Calculated properties

Task: estimate the PBE result for the strontium phosphide Sr3P4 (Fdd2, orthorhombic) (+1.5% uniaxial strain along [001]).
Answer: calculated direct band gap 1.215 eV

Q: What does GW (G₀W₀@PBE) give for SnSiO4 (Cmmm) (+0.5% biaxial strain in the (010) plane)?
A: The calculated direct band gap is 3.963 eV.

Task: estimate the HSE06@PBE result for ordered AlP0.5As0.5 (R3m, rhombohedral) (+4.5% biaxial strain in the (0001) plane).
Answer: calculated direct band gap 2.050 eV

Task: estimate the HSE06 result for LuCuNI (P3m1).
Answer: calculated direct band gap 2.614 eV

Task: estimate the optB88-vdW result for the lead magnesium sulfide PbMgS2 (R3m, rhombohedral).
Answer: calculated direct band gap 1.660 eV

Task: estimate the HSE06@PBE result for the magnesium beryllium oxide MgBeO2 (P3m1, trigonal) (+1.5% uniaxial strain along [1-100]).
Answer: calculated direct band gap 6.260 eV

Q: What does HSE06@PBE give for the gallium aluminum nitride Ga5AlN6 (P3m1, trigonal)?
A: The calculated direct band gap is 3.034 eV.

Q: What does PBE+D3(BJ) give for BC8 C?
A: The calculated direct band gap is 2.383 eV.
When C (diamond, Fd-3m) is measured, the smallest direct gap is 7.3 eV.

Q: What does WC give for BeCd2SSe2 (Imm2)?
A: The calculated direct band gap is 0.916 eV.

Task: estimate the mBJ result for the lead zirconium titanium oxide Pb2ZrTiO6 (P4mm, tetragonal).
Answer: calculated direct band gap 2.778 eV

Task: estimate the GW (G₀W₀@PBE) result for AlInPAs (R3m, rhombohedral) (+6.75% shear strain between [1-100] and [0001]).
Answer: calculated direct band gap 1.230 eV

Task: estimate the PBE result for Sn2GeTe3 (P-3m1, trigonal) (+1% biaxial strain in the (11-20) plane) (remark: doubtful: the gap is so narrow that the bands may be crossed or inverted).
Answer: calculated direct band gap 0.167 eV

Task: estimate the PBE result for the barium strontium hafnium oxide BaSrHf2O6 (P4/mmm, tetragonal).
Answer: calculated direct band gap 3.912 eV

Task: estimate the LDA result for an ultrathin sheet of gallium selenide GaSe.
Answer: calculated direct band gap 2.285 eV

Q: What does PBE give for GeHfO4 (Cmmm)?
A: The calculated direct band gap is 1.437 eV.

Q: What does WC give for an ultrathin sheet of hafnium sulfide HfS2?
A: The calculated direct band gap is 1.963 eV.